{"compound": "SiH4* → SiH3* + H* on Co/Si-terminated CoSi(100) with 3.4 preadsorbed CO per nm²", "system": "periodic surface cell of 1.17 square nanometres", "method": "harmonic transition-state theory on RPBE//rev-vdW-DF2", "common logarithm of the rate constant of the back reaction in s⁻¹ per site, at 300 °C and unit coverages": 10.1, "log10 of the reactive sticking probability at 300 °C, assuming no blocking by the layer": -0.1}
{"compound": "reaction Ru(cymene)* + O* → Ru(cyclo[C(C(CH3)2)CHCHC(CH3)CHCH])* + OH* on Ru(10-11)", "system": "cymene: p-cymene", "method": "harmonic transition-state theory on rev-vdW-DF2", "remark": "this method missed its lab check on barriers; an adsorbate's ring lies on the surface, and has nearly left its metal; the barrier may be too low, as DFT didn't follow the whole path", "common logarithm of the rate constant of the back reaction in s⁻¹ per site, at 300 °C and unit coverages": 0.2}
{"compound": "*CH3CH2I → *CH2CH2I + *H on Rh(111) predosed with iodine to 5.0 atoms nm⁻²", "system": "periodic surface cell of 1.01 square nanometres", "method": "harmonic transition-state theory on r²SCAN+rVV10//rev-vdW-DF2", "remark": "the same calculation in rev-vdW-DF2 missed its lab check on clean surfaces' barriers; an adsorbed state may be short-lived; the slab's lower magnetic state isn't used", "common logarithm of the rate constant of the back reaction in s⁻¹ per site, at 300 °C and unit coverages": 8.6}
{"compound": "BHBr2(ads) → BBr2(ads) + H(ads) on the Mo(111) surface", "method": "harmonic transition-state theory on r²SCAN+rVV10//rev-vdW-DF2", "remark": "the same calculation in rev-vdW-DF2 missed its lab check on barriers; only an estimate, as no saddle converged; further bonds break past the saddle", "common logarithm of the rate constant of the back reaction in s⁻¹ per site, at 300 °C and unit coverages": 10.2}